Computed values

Crystal & Space group & System & Functional & Remark & Result \\
\hline
fluorinated m-HfO$_{2}$($\bar{1}$11), F areal density 18.3 × 10¹⁴ cm⁻² & - & ligand transfer F* + Al(C2H5)3 → C2H5* + AlF(C2H5)2, which hands C2H5 to a top Hf atom (originally bonded to 5 F and 3 O), surface area of 1.31 nm² per cell & HSE06-D3(BJ)//r2SCAN+rVV10 & r2SCAN+rVV10 missed its lab check on barriers; a higher saddle may lie on the way; the starting site has a lower form; the surface is metastable, as it has a lower form & activation barrier relative to the adsorbed state 0.48 eV; TS energy relative to separated reactants -0.60 eV; reverse activation barrier relative to the adsorbed products 1.20 eV; effective barrier including desorption, defined as the largest rise from any state to a later state 1.87 eV \\
ordered Hf$_{0.5}$Zr$_{0.5}$O$_{2}$ & Pc, #7 & Ta$_{Hf}$–H$_{i}$ complex, polar orthorhombic phase, Hf and Zr in alternate (001) planes, charge -2, C1 symmetry, local vibrational mode: the highest of 3 & PBEsol at r2SCAN's lattice & - & vibrational frequency in the harmonic approximation 1797 cm⁻¹ \\